We ran ωB97M-V//ωB97X-D3(BJ) on the gas-phase dissociation InH(NMe2)2⁺ → InH(NMe2)⁺ + NMe2 (remark: not checked against measurements) and found that its ΔE of dissociation at 0 K is 1.82 eV.
When an O atom (bonded to 2 In and 1 Ga; 2.94 Å from the defect) at an O vacancy holding one H (charge +1; as H on metal; the missing O was bonded to 4 In; nearest metals In at 2.0 Å, In at 2.3 Å, In at 2.5 Å, In at 2.7 Å and In at 3.6 Å) in amorphous mixed oxide of indium, gallium and zinc in the atomic proportions 2:1:1 is calculated with r2SCAN (remark: such values missed their lab check; a learned potential made the glass), the ¹⁷O C_Q is 5.92 MHz and the EFG tensor asymmetry is 0.52.
We ran RPBE//r2SCAN+rVV10 on the reaction H* + H* → H2(g) (recombinative desorption) with one atom from each of two neighbouring top atoms that aren't dimerised (GeH-H and GeH-H) on H-covered Si(001)-2×1, with its top two layers of Ge (2.36 nm² cell) (remark: r2SCAN+rVV10 missed its lab check on barriers; a lower path may exist) and found that its activation energy Ea is 1.82 eV and its energy barrier of the reverse surface reaction, from adsorbed products is 2.14 eV.
When a Zn atom (with a share of the trapped electrons; neighbours O at 1.99, 2.06 and 2.14 Å; nearest metal Zn at 2.50 Å; 1.78 Å from the defect) at an O vacancy (charge 0; the missing O was bonded to 1 In, 1 Ga and 2 Zn; nearest metals Zn at 1.6 Å, Ga at 1.8 Å, Zn at 1.8 Å, In at 2.9 Å and Zn at 3.4 Å) in amorphous mixed oxide of indium, gallium and zinc in the atomic proportions 2:1:2 is calculated with r2SCAN (remark: a learned potential made the glass), the increase in s-electron count within the atomic sphere relative to the same atom without the defect is 0.07.
When (CH3)2NNH2 adsorbed on the N/Ti termination of TiN(100) is calculated with detailed balance with unit sticking on rev-vdW-DF2 (remark: this method missed its lab check on binding energies), the log10 of the desorption rate constant in s⁻¹ at 200 °C is 6.5, the log10 of the desorption rate constant in s⁻¹ at 300 °C is 8.4 and the log10 of the desorption rate constant in s⁻¹ at 400 °C is 9.7.
We ran LDA on ZrO2:Gd (Pca2₁, 12.5% cation-site substitution, 3.12% of O sites vacant for charge balance) (stress-free, one quasi-random Zr28Gd4O62 cell) (remark: not checked against measurements; a more distorted form of the stress-free polar phase is lower) and found that its K_VRH is 213 GPa and its Hill average of the shear modulus, μH is 85 GPa.
When the gas-phase reaction V(NEt2)4 + H2O → V(NEt2)3(OH) + HNEt2 is calculated with PBE0-D3(BJ), the transition-state imaginary wavenumber (magnitude) is 656 1/cm, the transition-state O-H bond length (bond being broken) is 1.146 Å, the transition-state V-N bond length (bond being broken) is 2.101 Å, the internuclear distance of the partially formed N-H bond in the activated complex is 1.346 Å and the internuclear distance of the partially formed V-O bond in the activated complex is 2.275 Å.
We ran transition-state theory on r2SCAN+rVV10 on the reaction AlMe3 → C3H8Al* + H* (by C-H scission; AlMe3 = trimethylaluminium) on bare Ru(0001) slab (1.01 nm² cell, gas at 10 Pa) (remark: this method missed its lab check on sticking probabilities; a lower path may exist; with estimated vibrations) and found that its activation energy of the reaction from the adsorbed state, from the local Arrhenius slope at 250 °C is 0.50 eV, its log10 A (s⁻¹), reaction from the adsorbed state, 250 °C is 13.8, its log10 of the rate constant from the adsorbed state in s⁻¹ at 250 °C is 9.0 and its log10 of the reaction probability at 250 °C is 0.0.
When the aqueous cleavage of the Si-Ge bond of SiH2(OH)-Ge(SiH3)3 (a cluster model of SiGe) by water (3 further explicit waters, in pure water, associative path) is calculated with ωB97M-V/C-PCM//B3LYP-D4 (remark: this method missed its lab check; ωB97M-V's barriers for Ge and SiGe are far above those from measured etch rates), the ΔG‡(25 °C, largest rise from reactants or any earlier minimum) is 61.1 kJ/mol and the log10 k (Eyring, per bond, k in s⁻¹, 25 °C, pure water) is 2.1.
We ran r2SCAN on HSE06 geometries on B on Si's site next to C on Si's site in α-quartz SiO2 (P3221) (charge 0, spin 1/2, about C1 symmetry, nucleus: C with 3 O at 1.20 to 1.34 Å, part of the defect, 2.6 Å from the atom with the most spin) and found that its site spin magnetisation (Voronoi-cell integration) is 0.000 electrons.
When substitutional C on one Si site 1.9 Å below the Si-terminated PtSi(011) surface (axes b < a < c, C relaxes off the site) is calculated with RPBE on rescaled rev-vdW-DF2 geometries (remark: the same calculation in rev-vdW-DF2 missed its lab check on pure metals), the energy cost of replacing one silicon atom by carbon, relative to gaseous CH4 less 2 H2 and to solid silicon is 4.79 eV and the energy of the impurity at this site relative to the same kind of site 5.1 Å deep (negative means more stable here) is -0.23 eV.
When a surface O atom (bonded to 2 Al, and to Hf of the adsorbate; level with the adsorbate-free surface's top heavy atom; one of 3 alike) beside the adsorbed product of the step O-H* + (O)2HfCl2* → (O)3HfCl* + HCl (earlier: HfCl4 binds at O-H and loses Cl as HCl, then the grafted group loses Cl as HCl to another O-H) on hydroxylated α-Al2O3(0001) surface with 15.3 bridging OH groups per nm² (coverage 0.73 per nm²) is calculated with HSE06 ΔSCF on r2SCAN+rVV10 geometries (remark: its lab check passed, but had no case like this; the product may have lower forms), the O 1s core-electron binding energy (CEBE) from the adsorbate-free substrate's vacuum level on a scale anchored to one measured line is 534.28 eV and the O 1s binding energy shift relative to the substrate peak is 0.13 eV.